Calculated properties

formula  space group  case  theory  remark  result  measured
AgTlTe  Pnma  -  DFT-PBEsol  doubtful  direction-averaged hole mass mh (harmonic mean) 0.488 m₀  -
Ge2SSe  P21/m  -1.6% [100] uniaxial strain  DFT-PBEsol  -  direction-averaged hole mass mh (harmonic mean) 0.412 m₀  -
rutile tin(IV) oxide  P42/mnm  (110) biaxial strain, ε = +1.5%  DFT-r2SCAN  -  direction-averaged hole mass mh (harmonic mean) 1.462 m₀; strain energy per atom 8.385 meV/atom; half-trace of the in-plane stress tensor (compression negative) 7.598 GPa  -
α-quartz beryllium difluoride  -  +2.25% shear, axes [11-20] and [0001]  DFT-PBEsol  doubtful  direction-averaged hole mass mh (harmonic mean) 6.166 m₀  -
InGaN2  P3m1  -  DFT-PBE  doubtful: the gap is so narrow that the bands may be inverted  direction-averaged hole mass mh (harmonic mean) 0.095 m₀  -
CdZnSc4O8  F-43m  +1.5% shear, axes [110] and [001]  DFT-PBEsol  -  direction-averaged hole mass mh (harmonic mean) 0.912 m₀; strain energy per atom 0.670 meV/atom; shear stress τ 1.189 GPa  -
LaGe2TaO8  I-4m2  -  DFT-PBEsol  doubtful  direction-averaged hole mass mh (harmonic mean) 0.834 m₀  -
ScAlNb2O8  C222  -  DFT-PBEsol  doubtful  direction-averaged hole mass mh (harmonic mean) 3.609 m₀  -
antifluorite K2Se  Fm-3m  -  DFT (LDA)  doubtful  direction-averaged hole mass mh (harmonic mean) 2.533 m₀  -
Mg6P3As  R-3m  -  PBE+D3(BJ)  -  direction-averaged hole mass mh (harmonic mean) 0.436 m₀  -
PbGa2O4  Cc  +1.5% biaxial strain in the (001) plane  DFT-PBE  doubtful  direction-averaged hole mass mh (harmonic mean) 1.579 m₀  -
Zn4SiGe3N8  P1  +2.4% [010] uniaxial strain  DFT-r2SCAN  -  direction-averaged hole mass mh (harmonic mean) 0.982 m₀; strain energy per atom 4.136 meV/atom; longitudinal stress in uniaxial tension (+) or compression (−) 4.780 GPa  -
CdAlS2Cl  P2/m  at 1.5 GPa  DFT (LDA)  -  direction-averaged hole mass mh (harmonic mean) 0.810 m₀  -
SnSiC2  P63mc  -1.5% uniaxial strain along [11-20]  DFT (LDA)  -  direction-averaged hole mass mh (harmonic mean) 0.515 m₀  -
RbLiTa2O6  R32  -  GLLB-SC  doubtful  direction-averaged hole mass mh (harmonic mean) 2.268 m₀  -
Zn2SnGeO6  R3  -  DFT-PBEsol  doubtful  direction-averaged hole mass mh (harmonic mean) 2.382 m₀  -
zinc-blende ZnS  F-43m  (001) biaxial strain, ε = +1.2%  DFT-PBE  -  direction-averaged hole mass mh (harmonic mean) 0.361 m₀; strain energy per atom 1.379 meV/atom; half-trace of the in-plane stress tensor (compression negative) 1.010 GPa  unstrained ZnS (zincblende, F-43m): hole mass = 0.59 m_e (300 K)
Ba4Nb2O9  P-3m1  -  DFT-r2SCAN  doubtful  direction-averaged hole mass mh (harmonic mean) 2.255 m₀  -
CdHgBr4  -  sheet  PBE+D3  doubtful  direction-averaged hole mass mh (harmonic mean) 0.973 m₀  -
Sc4In3YN8  Pm  -  DFT-PBEsol  -  direction-averaged hole mass mh (harmonic mean) 0.595 m₀  -
GaAlSb2  R3m  -  PBE+D3(BJ)  doubtful: the result may have an error that comes from the set-up or the analysis  direction-averaged hole mass mh (harmonic mean) 0.277 m₀  -
W2SSe3  Pmn21  (001) biaxial strain, ε = -0.75%  DFT (LDA)  -  direction-averaged hole mass mh (harmonic mean) 0.825 m₀  -
MgCdZn2O4  Pmm2  -  RPBE  doubtful  direction-averaged hole mass mh (harmonic mean) 0.653 m₀  -
KO3Br  R3m  -  GLLB-SC  -  direction-averaged hole mass mh (harmonic mean) 1.688 m₀  -
Mg2TiGeO6  R3  -  DFT-PBE  -  direction-averaged hole mass mh (harmonic mean) 1.633 m₀  -
GaB3N3P  Pmm2  at 4 GPa  rev-vdW-DF2  -  direction-averaged hole mass mh (harmonic mean) 0.607 m₀  -
zinc metavanadate  C2  (001) biaxial strain, ε = +2.25%  DFT-PBE  -  direction-averaged hole mass mh (harmonic mean) 2.330 m₀  -
Sr3ZrHfTiO9  Amm2  -  DFT-PBEsol  -  direction-averaged hole mass mh (harmonic mean) 1.295 m₀  -
Ba2SrTi3O9  Cmmm  -2.25% [001] uniaxial strain  LAK  doubtful  direction-averaged hole mass mh (harmonic mean) 1.225 m₀  -
HfZr2TiO8  P-42m  (001) biaxial strain, ε = -1.5%  DFT-PBEsol  doubtful  direction-averaged hole mass mh (harmonic mean) 2.463 m₀  -
MgSnO2  P4mm  -  PBE+D3(BJ)  doubtful  direction-averaged hole mass mh (harmonic mean) 1.643 m₀  -
LaYSc2O6  P-3m1  (10-10) biaxial strain, ε = +2%  DFT-PBE  -  direction-averaged hole mass mh (harmonic mean) 1.632 m₀; strain energy per atom 6.974 meV/atom; half-trace of the in-plane stress tensor (compression negative) 3.974 GPa  -